Crystal  Symmetry  Case  Theory  Density of states within about 0.4 eV of the Fermi level [states/eV per atom]  Spin polarisation near the Fermi level [%]  Net spin moment of the cell [μB]  Largest spin moment on one atom [μB]
V2W  #227  Fe substitutional on W, 12.5% Fe  r²SCAN  0.607  20.74  4.641  3.141